Task: estimate the PBEsol on HSE06 geometries result for a fluorine dopant on a carbon site neighboring a nitrogen dopant on a carbon site in 4H-silicon carbide (4H polytype, charge -1, spin 1/2, on the hexagonal site of C and the quasi-cubic site of C, about C1 symmetry, nucleus: Si with 3 C at 1.88 to 1.96 Å and 1 F at 2.01 Å, with the most spin) (remark: the isotropic part lacks core polarization).
Answer: isotropic ²⁹Si hyperfine coupling a -296 MHz and axial ²⁹Si hyperfine coupling b (A∥ = a + 2b) -23.5 MHz

Task: estimate the hybrid DFT (HSE06) result for yttrium at a substitutional site in diamond cubic silicon (Fd-3m, #227) (charge 0, spin 1/2, about C1 symmetry, nucleus: Si with 4 Si at 2.35 to 2.36 Å, 5.32 Å from the atom with the most spin) (remark: sensitive to the k-mesh; the isotropic part lacks core polarization).
Answer: isotropic ²⁹Si hyperfine coupling a -29.9 MHz and axial ²⁹Si hyperfine coupling b (A∥ = a + 2b) -3.76 MHz

Task: estimate the PBEsol on HSE06 geometries result for a carbon dopant on a silicon site neighboring the hydrogen interstitial in β-silicon nitride (charge 0, spin 1/2, about Cs symmetry, nucleus: Si with 4 N at 1.73 Å, 4.87 Å from the atom with the most spin, mean of 2 alike) (remark: this charge is never the stable one; the isotropic part lacks core polarization).
Answer: isotropic ²⁹Si hyperfine coupling a -4.40 MHz and axial ²⁹Si hyperfine coupling b (A∥ = a + 2b) -0.31 MHz

Task: estimate the hybrid DFT (HSE06) result for an arsenic dopant on a silicon site neighboring a boron dopant on a silicon site in alpha-quartz silica (P3_221, #154) (charge +1, spin 1/2, about C1 symmetry, nucleus: Si with 4 O at 1.59 to 1.70 Å, 1.7 Å from the atom with the most spin) (remark: HSE06, which gave the structure, may spread the hole too far; the isotropic part lacks core polarization).
Answer: isotropic ²⁹Si hyperfine coupling a 18.7 MHz and axial ²⁹Si hyperfine coupling b (A∥ = a + 2b) -0.67 MHz